Calculated properties

| crystal | space group | case | theory | remark | result | experimental value |
|---|---|---|---|---|---|---|
| rhombohedral CrV2HfC4 | #160 | - | r2SCAN | - | magnetic moment 0.26 μ_B/atom | - |
| monoclinic Zn2CdBeTeSe3 | #6 | - | r2SCAN50 | - | computed band-gap energy 3.87 eV | - |
| RuRhNi2Cu8 | I4/mmm | - | optB88-vdW | doubtful | spin polarization P close to the Fermi level -1.08 % | - |
| orthorhombic TiHf2SiO8 | #35 | ε_biax = -3% in the (001) plane, all other strains zero | PBEsol | - | hole effective mass (harmonic mean over directions) 2.058 m₀; average in-plane normal stress (+ tensile, − compressive) -17.93 GPa | - |
| fcc Sb | - | - | HSE06 | - | mean density of states in a window of roughly ±0.2 eV centred on E_F 0.602 states/eV per atom; average band velocity magnitude at E_F 16.16 10⁵ m/s | - |
| monoclinic ZnRhSr2 | #11 | - | r2SCAN | - | ΔE_f -0.34 eV/atom | - |
| Ca4As2ClI | R-3m | - | HSE06 | - | ρ 3.364 g/cm^3; ⟨d_NN⟩ 2.995 Å; lattice constant a 4.343 Å; c lattice constant 42.83 Å; avg. NN distance at the As site (6 neighbors) 2.900 Å | - |
| monoclinic IrSr2 | #12 | - | r2SCAN+D3(BJ)-ATM | - | ΔE_f -0.17 eV/atom | - |
| cubic Cu3CrTe4 | #215 | - | MGGAC | - | magnetic moment 0.15 μ_B/atom | - |
| MoNi9Sb2 | P4/mmm | - | MACE-MPA-0 (machine-learned potential) | without LO-TO splitting | highest-frequency Γ mode without LO–TO splitting 218 cm-1 | - |
| PbGeSeO6 | P312 | - | PBEsol | - | static dielectric constant ε_0 18.8 | - |
| monoclinic GeO2 | #14 | - | r2SCAN | doubtful | hole effective mass (harmonic mean over directions) 6.942 m₀ | - |
| orthorhombic Na2KAsO4 | #23 | keeping the KAg2AsO4 lattice | PBEsol | - | Voigt–Reuss–Hill shear modulus 21.83 GPa; Young's modulus (Voigt–Reuss–Hill average) 55.59 GPa; ν (Hill average) 0.273; speed of sound (longitudinal, polycrystalline) 4.783 km/s; polycrystalline transverse sound velocity 2.672 km/s | - |
| LaScRh2Te2 | P-4m2 | - | PET-OMat-S (machine-learned potential) | - | compression modulus 92 GPa | - |
| tetragonal Sc2Y2O | #123 | - | PBEsol | - | computed band-gap energy 0.00 eV | - |
| monoclinic AuAgV4S8 | #8 | - | PBEsol | - | mean density of states in a window of roughly ±0.4 eV centred on E_F 0.588 states/eV per atom | - |
| trigonal Ni3Co4Pt | #156 | - | PET-OMat-S (machine-learned potential) | - | elastic modulus C44 70.12 GPa; ν (Hill average) 0.304; speed of sound (longitudinal, polycrystalline) 5.492 km/s; polycrystalline transverse sound velocity 2.914 km/s; θ_D from the mean sound velocity 427.6 K | - |
| monoclinic Y2Si2S7 | #12 | - | PBEsol | without LO-TO splitting | highest-frequency Γ mode without LO–TO splitting 527 cm-1 | - |
| monoclinic ordered GeTe0.2Se0.8 | #12 | external pressure of 3 GPa | HSE06 | - | computed minimum direct band gap 0.201 eV | - |
| cubic FeTa7 | #229 | - | HSE06 | - | mean density of states in a window of roughly ±0.2 eV centred on E_F 0.903 states/eV per atom | - |
| beta-Li3N | P63/mmc | - | HLE16 | - | conduction-band effective mass 0.42 m₀ | - |
| monoclinic PbCu4SiS4Se2 | #8 | -3.6% (001) biaxial strain | TASK | - | mean density of states in a window of roughly ±0.4 eV centred on E_F 0.328 states/eV per atom | - |
| orthorhombic Bi4Cd4Sr3BaS2 | #38 | external pressure of 1.5 GPa | r2SCAN | doubtful | mean density of states in a window of roughly ±0.4 eV centred on E_F 0.294 states/eV per atom | - |
| SnSb2O6 | C2/c | - | r2SCAN+rVV10 | - | computed band-gap energy 0.00 eV | - |
| trigonal BiIn2NiPd | #156 | +2.25% (10-10) biaxial strain | HSE06 | - | computed band-gap energy 0.00 eV | - |
| orthorhombic NiEu | #63 | keeping the EuPd lattice | PBEsol+SOC | - | magnetic moment 3.44 μ_B/atom | - |
| tetragonal LaKI4 | #123 | - | HSE06 | - | compression modulus 19 GPa | - |
| AuIn2 | Fm-3m | -0.75% uniaxial strain along [111] | r2SCAN | - | computed band-gap energy 0.00 eV | unstrained AuIn2 (Fm-3m): band gap = 0 eV (a metal, no gap) |
| tetragonal Ga3Ag4MgCa2 | #115 | - | PBEsol | - | compression modulus 59 GPa | - |
| trigonal HfTa2SiC4 | #156 | keeping the Ta2TiSiC4 lattice | PBEsol | - | mean density of states in a window of roughly ±0.2 eV centred on E_F 0.420 states/eV per atom; Voigt–Reuss–Hill shear modulus 43.71 GPa; Young's modulus (Voigt–Reuss–Hill average) 123.3 GPa; elastic modulus C11 335.4 GPa; elastic modulus C12 180.3 GPa; elastic modulus C13 218.1 GPa | - |
| monoclinic CuNi2Se6 | #12 | +2% strain applied along the [010] axis | PBEsol | doubtful: the k-mesh, or the interpolation on it, may be too coarse | lattice constant a 11.19 Å; c lattice constant 7.729 Å; ρ 6.923 g/cm^3; ⟨d_NN⟩ 2.382 Å; minimum first-shell distance around Cu 2.463 Å; largest Cu–ligand distance in the first coordination shell 2.480 Å | - |
| tetragonal Pd2PtMn | #123 | - | r2SCAN | - | mean density of states in a window of roughly ±0.2 eV centred on E_F 0.714 states/eV per atom; average band velocity magnitude at E_F 4.675 10⁵ m/s; spin polarization P close to the Fermi level -19.88 %; largest on-site spin moment 4.162 μB | - |